1. NbSi2 (space group P3112), Ta at the Nb position, sublattice concentration 1/9: DFT (PBE) a 4.809 Å, lattice constant c 6.611 Å, average distance from the dopant site to its 10 nearest neighbors 2.717 Å, ΔV/V (per-atom volumes) -0.044 %
2. ordered In0.5Ga0.5As (space group Cm), (010) surface plane, thickness t = 8.4 Å: DFT (LDA) ionization potential 5.02 eV
3. ordered InSe0.5S0.5 (space group R3m), nanosheet, N = 2 layers: r2SCAN+rVV10 (remark: doubtful) ionization potential 6.27 eV
4. SnGeSeTe (space group R3m), Au at the Sn position, sublattice concentration 1/7: DFT (PBEsol) a 4.126 Å, lattice constant c 21.20 Å, average distance from the dopant site to its 3 nearest neighbors 2.564 Å, ΔV/V (per-atom volumes) -0.650 %
5. C15 HfV2 (space group Fd-3m), Mn at the Hf position, sublattice concentration 1/8: DFT (r2SCAN) a 7.223 Å, average distance from the dopant site to its 16 nearest neighbors 2.963 Å, ΔV/V (per-atom volumes) -2.802 %
6. AgPb (space group Pm-3m), (110) surface plane, thickness t = 15.5 Å: DFT (PBEsol) electronic density of states near the Fermi level (within about 0.2 eV) 0.465 states/eV per atom
7. HfNbTi2O8 (space group Pmmm), neutral O vacancy (next to 2 Nb and 1 Ti), 36-atom cell: DFT (r2SCAN) electronic density of states near the Fermi level (within about 0.4 eV) 0.219 states/eV per atom
8. Sn2PtS4Se2, sheet: DFT (PBEsol) computed largest Eg near the Fermi energy 1.406 eV, computed E_gap (HOMO-LUMO) 1.406 eV
9. rock-salt LiCl (space group Fm-3m), (110) surface, 14.3 Å film: TPSS ionization potential 6.76 eV
10. ordered Ta0.5Nb0.5N (space group Pc): DFT (r2SCAN) (remark: doubtful) effective mass of electrons 0.48 m0
11. ordered Sn0.75Si0.25O2 (space group C2): DFT (PBE) mean bond length at the Sn site for 4-fold coordination 1.974 Å
12. HfZrSe3Te (space group Pm), Nb at the Zr position, sublattice concentration 1/4: r2SCAN+D3(BJ) a 6.405 Å, length of lattice vector b 3.777 Å, lattice constant c 6.534 Å, average distance from the dopant site to its 6 nearest neighbors 2.654 Å, ΔV/V (per-atom volumes) -2.250 %
13. La3Al11 (space group C2/m): DFT (PBEsol) electronic density of states near the Fermi level (within about 0.4 eV) 0.377 states/eV per atom
14. ordered Mo0.75W0.25 (space group Fm-3m): DFT (PBEsol) average volume per atom 15.4 A^3/atom
15. HfZrCN (space group R-3m), neutral Hf-on-Zr antisite, 32-atom cell, from the pure elements: DFT (PBEsol) energy of formation -0.14 eV
16. CuGaSeTe (space group Cc): PET-OMAD-S (machine-learned potential) formation energy -0.33 eV/atom